non-crystalline HfO2 with 6.7 surface OH groups per square nanometer, reaction O-[C6H11]* + HfCl4 → O-HfCl3* + [C6H11]Cl at a full inhibitor layer of 3-hexyne (bound by hexyne + H* → C6H11*; 2.5 per nm²), A = 1.19 nm², P = 10 Pa by transition-state theory on r2SCAN+rVV10 (remark: not checked against measurements; from a constrained structure, not a true saddle; one patch of a glass that a learned potential made; with estimated vibrations) → log10 of the prefactor of the reaction from the adsorbed state in s⁻¹ (250 °C) 13.1, log10 of the rate constant of the reaction from the adsorbed state in s⁻¹ (250 °C) -7.2
Bi on Ta's site in amorphous TaN, mean over sites by PBEsol on r2SCAN geometries (remark: not checked against measurements; a learned potential made the glass) → substitution energy (against bulk Bi and bulk Ta) 4.68 eV
near-interface N dangling bond back-bonded to three Ga for Si3N4 on polar GaN faces, 0.8 Å into the GaN from interface 2, the N face, (000-1), of GaN against Si3N4, total charge 0, reaction: N• + H2 → N-H + H by DFT (r2SCAN) (remark: one path at one site in one model; the released atom ends up bonded, not free; the start is hardly a minimum; the reactants have a lower arrangement; not checked against measurements) → forward barrier 0.00 eV
amorphous In2O3, O atom (neighbours In at 2.01 Å (which has 5 O), In at 2.06 Å (5 O), In at 2.12 Å (6 O); 2.94 Å from the defect) at an O vacancy (charge +2; the missing O was bonded to 4 In; nearest metals In at 2.5 Å, In at 2.6 Å, In at 2.6 Å, In at 2.8 Å and In at 3.3 Å), 1 eV broadening, energy scale calibrated to ZnO's measured peak by r2SCAN with a full core hole (remark: not checked against measurements; a learned potential made the glass) → peak cross-section of the O K-edge absorption (1st of 3 peaks) 1.10 Mb, peak cross-section of the O K-edge absorption (2nd of 3 peaks) 0.68 Mb, peak cross-section of the O K-edge absorption (3rd of 3 peaks) 0.56 Mb
gas-phase dissociative ionization e⁻ + Ta(vinyl)Cl4 → TaCl4 + C2H3⁺ + 2 e⁻ by ωB97M-V//ωB97X-D3(BJ) (remark: not checked against measurements) → thermochemical threshold energy at 0 K 11.10 eV
clean (111) surface of copper, pentakis(dimethylamido)tantalum adsorbed on a full inhibitor layer of butanethiol (bound by BuSH → C4H9S* + ½ H2; 6.1 per nm²), less one molecule per cell,, A = 1.48 nm², P = 10 Pa by transition-state theory on optB88-vdW//r2SCAN+rVV10 (remark: not checked against measurements; with estimated vibrations) → log10 of the equilibrium fractional coverage by the intact molecule, ignoring reactions (250 °C) -8.9
clean (0001) surface of ruthenium, reaction Ru(EtCp)2 → C14H17Ru* + H* (by C-H scission; Ru(EtCp)2 = bis(ethylcyclopentadienyl)ruthenium) at a full inhibitor layer of trimethylamine (bound by NMe3 → C3H8N* + ½ H2; 3.2 per nm²), surface cell area 1.57 nm² by optB88-vdW//r2SCAN+rVV10 (remark: not checked against measurements) → reaction energy (from the separated reactants to the adsorbed products) -0.22 eV
gas-phase fragmentation [Ge(SH)]⁺ → Ge⁺ + SH by ωB97M-V//ωB97X-D3(BJ) (remark: not checked against measurements) → dissociation energy at 0 K 3.70 eV
IrSn2 intermetallic [Fm-3m], r2SCAN-optimized geometry by r2SCAN + Boltzmann transport with a constant mean free path (remark: not checked against measurements) → transverse orbital magnetoresistance Δρ/ρ (averaged over three axes, with field times mean free path at 100 T nm) 1.3 %, transverse orbital magnetoresistance Δρ/ρ (averaged over three axes, with field times mean free path at 1000 T nm) 23 %, longitudinal orbital magnetoresistance Δρ/ρ (averaged over three axes, with field times mean free path at 100 T nm) 1.1 %, longitudinal orbital magnetoresistance Δρ/ρ (averaged over three axes, with field times mean free path at 1000 T nm) 20 %
anatase TiO2 co-doped with 2 V on Ti and 2 N on O sites per 8 formula units, lowest-energy config. found, stress σ = 0, s.g. P21 by HSE06 on r2SCAN+rVV10 geometries (remark: not checked against measurements) → computed band gap 2.47 eV
MoSi2 [I4/mmm], C11b structure, in compression along [100], other stresses relaxed by DFT (r2SCAN) → Young's modulus (at small strain) 384 GPa
bare ruthenium (0001) substrate compared with AlN(0001) whose uppermost Al sites are 75% NH2-capped and 25% NH3-capped, initial uptake of bis(ethylcyclopentadienyl)ruthenium after the inhibitor (dimethylamino)trimethylsilane (100 Pa; a layer with a one-molecule gap in each cell wherever it stays), 10 Pa precursor partial pressure by transition-state theory on rev-vdW-DF2//r2SCAN+rVV10 (no better than guessing on published processes) (remark: this method missed its lab check on sticking probabilities; first steps on ideal surfaces, not a film's selectivity; this approach missed its lab check on selectivity; uptake on AlN may be too low; uptake on Ru(0001) may be too high) → log10 of the uptake rate on Ru(0001) over that on AlN (150 °C) 37.0, log10 of the uptake rate on Ru(0001) over that on AlN (250 °C) 30.8, log10 of the uptake rate on Ru(0001) over that on AlN (350 °C) 26.5
rhombohedral LaAlO3 [R-3c], Mg_Al-N_O associate, charge +3, C1 symmetry, local vibrational mode: the highest of 2 found about its light atoms, mainly a stretch of O-N by PBEsol at r2SCAN's lattice (remark: its lab check passed, but had no case like this; the defect has a further local mode, which wasn't calculated) → harmonic wavenumber 1078 cm-1
dissociative electron ionisation of an isolated Pt(CO)3(NH3) molecule into Pt(CO)3⁺, neutral NH3 and 2 outgoing electrons by ωB97M-V//ωB97X-D3(BJ) (remark: not checked against measurements) → thermochemical threshold energy at 0 K 8.60 eV
reaction 2 NiSi(s) + NiCl2(g) → 3/2 Ni2Si(s) + 1/2 SiCl4(g) by RPBE//rev-vdW-DF2 (remark: this method missed its lab check, putting depositions too far uphill) → electronic reaction energy -2.79 eV, reaction free energy with each gas at 1 bar (200 °C) -2.29 eV, reaction free energy with each gas at 1 bar (300 °C) -2.20 eV, reaction free energy with each gas at 1 bar (400 °C) -2.10 eV
aqueous cleavage of the Si-H bond of SiH-H on an edge of a ten-atom cage cut from silicon and capped with H, as on a (100) face (a cluster model of silicon) by OH⁻, 1 M etchant, 3 more waters treated explicitly, associative channel by ωB97M-V/C-PCM//B3LYP-D4 (remark: this method missed its lab check) → Gibbs energy of the reactant complex relative to the separated reactants (25 °C) 38.1 kJ/mol, Gibbs energy of the first transition state relative to the separated reactants (Si-O forms, 25 °C) 46.5 kJ/mol, Gibbs energy of the first intermediate relative to the separated reactants (adduct, 25 °C) 13.0 kJ/mol, Gibbs energy of the second transition state relative to the separated reactants (Si-H breaks, 25 °C) 67.5 kJ/mol, Gibbs energy of the second intermediate relative to the separated reactants (with the bond broken and a new group on the center, 25 °C) 49.7 kJ/mol, Gibbs energy of the product complex relative to the separated reactants (25 °C) -62.1 kJ/mol
adatom of W on free-standing monolayer WS2 (2H) under 2% biaxial compression by hybrid DFT (HSE06) (remark: a charge is only barely stable) → most stable charge with Fermi level in mid gap 0.00 e, highest stable charge 1 e, lowest stable charge -1 e
a-InGaZnO4 cooled at a rate of 3 × 10¹² K/s, In atom (bonded to 6 O and 1 H; to 7 O without the defect; 2.03 Å from the defect) at an O vacancy holding two H (charge 0; as two H on metals; the missing O was bonded to 3 In and 1 Zn; nearest metals Zn at 1.9 Å, In at 2.2 Å, In at 2.2 Å, In at 2.3 Å and Ga at 3.1 Å) by LAK on r2SCAN geometries (remark: such values missed their lab check, which had only other elements; a learned potential made the glass) → quadrupole coupling C_Q of ¹¹⁵In 67 MHz
gas-phase dissociative ionization e⁻ + TaMeCl4 → TaMeCl3 + Cl⁺ + 2 e⁻ by B2GP-PLYP-D3(BJ)//ωB97X-D3(BJ) (remark: not checked against measurements) → thermochemical threshold energy at 0 K 16.83 eV
freestanding (100)-oriented rutile GeO2 (P42/mnm) film 10 cation layers thick, unpassivated by one-shot HSE06 on r2SCAN+rVV10 orbitals and geometries (remark: not checked against measurements) → surface energy (mean of both faces) 1.04 J/m2, energy relative to the bulk rutile (P42/mnm) phase 164.6 meV per cation
amorphous In-Ga-Zn oxide (In:Ga:Zn = 1:1:2), O atom (bonded to 2 Ga and 1 Zn; to 1 Ga and 2 Zn without the defect; 3.24 Å from the defect) at an O vacancy (charge +2; the missing O was bonded to 2 In and 2 Zn; nearest metals Zn at 2.0 Å, In at 2.4 Å, In at 2.4 Å, Zn at 3.0 Å and Ga at 3.4 Å) by HSE06 on r2SCAN geometries (remark: such values missed their lab check; a learned potential made the glass; includes a lasting rearrangement of the glass) → quadrupole coupling C_Q of ¹⁷O 4.68 MHz
beta-Ga2O3 [C2/m], Si_Ga center, charge +1, at a 4-fold site of Ga, Cs symmetry, local vibrational mode: the 2nd highest of 4 by DFT (r2SCAN) (remark: its lab check passed, but had no case like this) → isotope shift of the harmonic wavenumber (³⁰Si in place of ²⁸Si at the defect's Si) -11.8 cm-1
second transition state in the aqueous cleavage of the Si-Si bond of Si(SiH3)(CH3)(OH)-SiH3 (a cluster model of silicon with carbon) by F⁻, 3 further explicit waters, etchant at 1 mol/L, associative path; at this point: Si-Si breaks by B3LYP-D4/C-PCM → Si-Si distance (bond to the leaving group) 3.269 Å, magnitude of the imaginary frequency 87 cm-1
Cu interstitial in a-SrTiO3, energetically preferred site of each cell, arithmetic mean over cells by DFT (r2SCAN) (remark: not checked against measurements; a learned potential made the glass) → transition level above valence band (+2/+1) 1.46 eV